Computed values

compound; space group; case; theory; displacement u⊥ from the bulk lattice site (normal to the vicinal plane, positive outwards) [Å]; mean bond-length relaxation (d − d_bulk)/d_bulk [%]; centre of the occupied d band (εd − EF) [eV]; local magnetic moment [Bohr magnetons]
Co (cobalt); Fm-3m; [11-2]-oriented open step edge on the (111) face, 9-fold coordinated Co atom (neighbors within 2.94 Å) on the stepped (132) surface with 4.9 Å wide terraces and unreconstructed single-layer steps; DFT-PBEsol; -0.05; -1.2; -2.13; 1.72